At the rVV10 level, a nanosheet of V<sub>2</sub>Hf<sub>2</sub>S<sub>4</sub>Te<sub>3</sub>Se (remark: doubtful: it includes the strain energy of another functional's geometry) shows a ΔE<sub>mix</sub> vs. isostructural 2D HfVS<sub>2</sub>Te<sub>2</sub> and 2D HfVS<sub>2</sub>Se<sub>2</sub> of -4.541 meV atom⁻¹.